Q: What does DFT-PBEsol give for Ag2ZnGeS4 [Pc]?
A: The formation energy is -0.40 eV per atom.
When Ag2ZnGeS4 (phase not stated) is measured, the formation enthalpy is -449.2 kJ/mol (298 K).

Q: What does DFT-PBEsol give for Mo6CuAl [Pm-3]?
A: The electron-phonon coupling constant λ is 0.610 and the electrons' mean free path at 300 K is 3.093 nm.

Q: What does DFT-PBEsol give for AgAlO2 [P63/mmc] (+1.5% biaxial strain in the (11-20) plane)?
A: The lowest optical phonon at the zone centre (negative if imaginary) is 58.81 cm⁻¹, the mean electronic relative permittivity is 6.062 and the long-wavelength refractive index (mean over directions) is 2.462.

Q: What does PBE0 give for InAl5N4As2 [R3] ((0001) biaxial strain, ε = +2.4%)?
A: The calculated band gap is 2.25 eV.

Task: estimate the r2SCANh result for Ga3Al2As4Sb [R3m].
Answer: calculated smallest direct gap 0.884 eV

Task: estimate the DD-r2SCANH result for FrBe2BO3F2 [R32] ((0001) biaxial strain, ε = +2%).
Answer: calculated band gap 10.03 eV

Task: estimate the GFN1-xTB (tight binding) result for GaAl3As3Sb [P3m1] ((0001) biaxial strain, ε = -1.2%) (remark: without LO-TO splitting).
Answer: highest zone-center phonon frequency 403 cm⁻¹

Q: What does M06 give for LiBiOSe [P4/nmm] (-2.25% biaxial strain in the (001) plane, other dimensions held)?
A: The calculated smallest direct gap is 3.428 eV.